Computed values

Task: estimate the DFT-LDA result for anatase hafnium oxide (remark: doubtful: it includes the strain energy of another functional's geometry).
Answer: energy relative to the P21/c structure 71.38 meV/atom